| compound | space group | case | method | remark | magnetic moment [μB/atom] | observed |
|---|---|---|---|---|---|---|
| Ca2TiCrO6 | P4/mmm | at 8 GPa | DFT-PBEsol | - | 0.20 | - |
| orthorhombic ZrFe6Si6 | Cmmm | - | DFT-PBEsol | - | 0.00 | - |
| monoclinic FeCo2NiB2 | Cm | - | DFT-PBEsol | - | 0.60 | - |
| tetragonal Ba2RuSnO6 | P4/mmm | -2% uniaxial strain along [100] | revTPSS | - | 0.21 | - |
| Sr2NiTeO6 | I4/m | - | PW91+U | not the ground state | 0.20 | - |
| trigonal Ru3Ir2Co | P-3m1 | +0.75% uniaxial strain along [0001] | DFT-r2SCAN | - | 0.38 | - |
| MgMn2Se3 | Cmcm | +3% biaxial strain in the (001) plane | BLYP | - | 0.00 | - |
| orthorhombic Sr2VFeO5 | Fmm2 | - | PBE+U | - | 0.00 | - |
| CoSb2Te4 | - | sheet | DFT-PBEsol | - | 0.15 | - |
| L12 Ni3Pt | Pm-3m | - | DFT-PBE | - | 0.64 | saturation moment per atom = 0.415 μB (Cu3Au type, 0 K, ordered state) |
| L12-ordered PtFe3 | - | - | AM05 | - | 2.14 | saturation moment per atom = 2.2 μB (Cu3Au (L1_2) type, ordered, extrapolated to 0 K, magnetization) |
| monoclinic Ba2MnAlF9 | P21 | - | DFT-r2SCAN | - | 0.39 | - |
| Ge2MoCrTe6 | - | 2D form, +1% biaxial strain in its plane | DFT-PBEsol | - | 0.58 | - |
| tetragonal Fe2CoPd5 | P4/mmm | +1.5% biaxial strain in the (100) plane, other dimensions held | BLYP | - | 1.21 | - |
| Sr2RuNbO6 | C2/m | - | DFT-PBE | - | 0.10 | - |
| tetragonal Fe2Mn | I4/mmm | -1.5% uniaxial strain along [110] | DFT-PBEsol | doubtful | 0.70 | - |
| triclinic CuZn2As2O8 | P-1 | +1.5% biaxial strain in the (010) plane | DFT-PBEsol | - | 0.08 | - |
| trigonal YCoTeO6 | P-31c | - | PBE+U | - | 0.00 | - |
| tetragonal CaMnSO2 | P4/mmm | at 4 GPa | revTPSS | - | 0.00 | - |
| monoclinic BiFeO2F2 | C2/c | - | PBE+U | - | 0.00 | - |
| cubic Rb2KCrF6 | - | - | DFT-PBE | - | 0.30 | - |
| Ba2Mn2Bi2O | P63/mmc | - | HSEsol | not the ground state | 1.43 | - |
| tetragonal Rh2Cu | I4/mcm | +1% biaxial strain in the (100) plane | DFT-PBE | - | 0.60 | - |
| orthorhombic La2Co3 | Cmce | +1.6% uniaxial strain along [001] | DFT-PBEsol | - | 0.35 | - |